DFT results

Calculations on substitutional W in diamond cubic Si [Fd-3m] (charge -1, spin 1/2, about D2d symmetry, nucleus: Si with 4 Si at 2.35 to 2.36 Å, 3.88 Å from the atom with the most spin, mean of 8 alike) with r2SCAN on HSE06 geometries (remark: the isotropic part lacks core polarization) yield a ²⁹Si isotropic hyperfine coupling constant of -0.95 MHz and an A_dip(²⁹Si) (A∥ = A_iso + 2A_dip) of -1.21 MHz.
With HSE, we obtain for Au at the Si position in 4H-CSi (4H polytype, charge +1, spin 1, on the hexagonal site of Si, about Cs symmetry, nucleus: Si with 4 C at 1.86 to 1.89 Å, 3.78 Å from the atom with the most spin, mean of 2 alike) (remark: the ground state is unsure; the isotropic part lacks core polarization) a ²⁹Si isotropic hyperfine coupling constant of 9.98 MHz and an A_dip(²⁹Si) (A∥ = A_iso + 2A_dip) of -0.17 MHz.
Calculations on C at the Si position neighboring Ge at the Si position in β-N₄Si₃ (charge -1, spin 1/2, about C1 symmetry, nucleus: Si with 4 N at 1.72 to 1.74 Å, 2.49 Å from the atom with the most spin) with HSE (remark: the isotropic part lacks core polarization) yield a ²⁹Si isotropic hyperfine coupling constant of -60.2 MHz and an A_dip(²⁹Si) (A∥ = A_iso + 2A_dip) of -3.38 MHz.
Calculations on Os at the Si position in α-quartz O₂Si (charge +2, spin 1, about C2 symmetry, nucleus: Si with 4 O at 1.58 to 1.74 Å, 3.25 Å from the atom with the most spin, mean of 2 alike) with HSE (remark: the ground state is unsure; the isotropic part lacks core polarization) yield a ²⁹Si isotropic hyperfine coupling constant of -5.46 MHz and an A_dip(²⁹Si) (A∥ = A_iso + 2A_dip) of -1.05 MHz.